According to HSE06+SOC, sample 5 of the contact of amorphous Ti0.50Si0.50 on silicon with Si replaced by B at plane 3, site 1 (4 Si neighbours) has a segregation energy with respect to a bulk site of -1.29 eV and a change in electron Schottky barrier height of 0.457 eV.

According to HSE06+SOC, C for Ge in plane 3 (site 3, with 2 Ge and 2 Si as neighbours) at a contact of amorphous Ti0.50(Si,Ge)0.50 on Si0.5Ge0.5, sample 1 has a segregation energy with respect to a bulk site of -0.18 eV and a change in electron Schottky barrier height of -0.002 eV.

At the MP2 (Psi4, basis: jun-cc-pV(Q+d)Z) level, the insertion SiH(OH) + H3Si–SH → H3Si–SiH(OH)–SH shows a reaction energy ΔE of -198.53 kJ mol⁻¹.

At the r2SCAN (our DFT code, on VASP's structure, k points: 4) level, P for Si in the film (site 1, with 1 Ni and 3 Si as neighbours) at a contact of amorphous Ni0.50Si0.50 on Si, sample 3 shows a segregation energy with respect to a bulk site of -0.92 eV and a change in electron Schottky barrier height of -0.076 eV.

According to r2SCAN (VASP, relaxed, k points: 4), B for Si in plane 3 (site 1, with 4 Si as neighbours) at a contact of amorphous Ni0.50Si0.50 on Si, sample 4 has a segregation energy with respect to a bulk site of -0.13 eV, a change in electron Schottky barrier height of 0.367 eV and a V_doped − V_undoped of -10.8 Å3.

At the r2SCAN (VASP, unrelaxed) level, a-Ti0.50Si0.50/Si (wide contact sample 7, dopant: S_Si, plane 4, site 8, NN: 4 Si) shows a segregation energy with respect to a bulk site of -0.44 eV and a change in electron Schottky barrier height of -0.552 eV.

At the r²SCAN level, the Ge-site P impurity in an a-Ti0.33(Si,Ge)0.67 film contacting Si0.5Ge0.5 (site 7 of sample 1, coordination shell of 4 Ti and 2 Ge) shows a V_doped − V_undoped of 3.46 Å3, a residual energy (dopant removed) of -0.00045 eV and a magnitude of the residual volume change after removing the dopant of 0.042 Å3.

At the HSE06+SOC level, the Ge-site As impurity in the amorphous overlayer of Ti0.50(Si,Ge)0.50/Si0.5Ge0.5 contact sample #4 (site #6, neighbors Ti ×7, Ge ×1, Si ×1) shows a segregation energy with respect to a bulk site of -1.25 eV and a change in electron Schottky barrier height of 0.03 eV.

According to r²SCAN, a Σ13(510) boundary in tungsten decorated with fluorine at interstitial void 1 has an excess volume per unit area of 0.470 Å and a specific resistance of 1.333 fΩ m².

At the BEEF-vdW (VASP) level, the osmium (0001) surface with adsorbed O from an O2 exposure of 1000 × 10⁻⁶ Torr·s at 250 K shows an E_ads of the last O atoms of -1.43 eV and a mean E_ad of atomic oxygen of -2.00 eV.

At the MP2 (PySCF) level, the insertion SiH2 + H3Si–SiH2CH3 → H3Si–SiH2–SiH2CH3 shows a reaction energy ΔE of -238.52 kJ mol⁻¹.

According to r2SCAN (our DFT code, four layers), oxygen on a monolayer of Rh on Ir(111) at +0.7% strain has an E_ad of O at 1/4 ML coverage of -2.15 eV.

According to the mean of r2SCAN and BEEF-vdW, O on Re(0001) under -1% strain has an E_ad of O at 1/4 ML coverage of -3.49 eV, an oxygen adsorption energy for the coverage step from 1/4 to 1/2 ML of -3.36 eV, a ΔWF at 1/4 ML coverage of 0.16 eV, an out-of-plane O vibration frequency at 1/4 monolayer of 556 cm⁻¹ and an energy change on swapping the surface and subsurface layers under oxygen of 0.00 eV/atom.

At the HSE06 (VASP, on relaxed structures, cutoff ev: 600, fock grid: Normal, spin orbit: False) level, Se hopping along O-Si⁴⁺-O at a Si(001)/SiO2 interface, model B (around 21: Si-O-Si 150° and 141°) shows a migration energy barrier of 0.42 eV.

At the BEEF-vdW (VASP, free layers: 2, k points: 18, layers: 4) level, the Pd/Rh/Ru(0001) surface (one Pd layer) with adsorbed oxygen shows an E_ad of O at 1/4 ML coverage of -0.66 eV and a ΔWF at 1/4 ML coverage of 0.81 eV.

At the r2SCAN (our DFT code, free layers: 2, k points: 12, layers: 6, spin orbit: False) level, oxygen on a monolayer of Re on W(110) at +1% strain shows a differential O chemisorption energy (1/2 → 1 ML) of -2.95 eV.